Simulation summary

LaSnC (P4/nmm)
functional: MACE-MPA-0 (machine-learned potential)
energy of formation: 0.29 eV per atom

Zr2O (P-3m1)
functional: SCAN
remark: doubtful: it includes the strain energy of another functional's geometry
energy of formation: -1.97 eV per atom

Ca2Pd2Li (Immm)
functional: r2SCAN
energy of formation: -0.60 eV per atom

Ca2Li3Ga (Cm)
functional: r²SCAN+SOC
remark: doubtful: it includes the strain energy of another functional's geometry
energy of formation: -0.17 eV per atom

Ta4Cr3 (I4/mmm)
functional: HSE06
energy of formation: 0.37 eV per atom

WV3C4 (P-6m2)
functional: PET-OMAD-S (machine-learned potential)
energy of formation: -0.27 eV per atom

Ti2Mo2N3 (I4/mmm)
functional: PBEsol
energy of formation: -1.24 eV per atom

HfTiZnIn (P4mm)
functional: r²SCAN+SOC
energy of formation: -0.21 eV per atom

HfZr2O6 (Cm)
functional: r2SCAN
energy of formation: -3.65 eV per atom

InAl3P3As (P3m1)
functional: LDA
energy of formation: -0.47 eV per atom

Cd6TeSe5 (Cm)
functional: LDA
remark: doubtful: it includes the strain energy of another functional's geometry
energy of formation: -0.48 eV per atom

La4Te3SeS3 (C2)
functional: r²SCAN+SOC
energy of formation: -2.10 eV per atom

Nb3VP4 (P3m1)
functional: PET-OMat-S (machine-learned potential)
remark: doubtful: it relaxed to a cell whose proportions differ from the given one's by over 8%
energy of formation: -0.72 eV per atom

Cs2AlF5 (P4/mmm)
functional: PBEsol
energy of formation: -3.26 eV per atom

CaIrNiP2 (I-4m2)
functional: r2SCAN
energy of formation: -0.85 eV per atom

CaPtAl2 (R3m)
functional: WC
remark: doubtful: it includes the strain energy of another functional's geometry
energy of formation: -0.76 eV per atom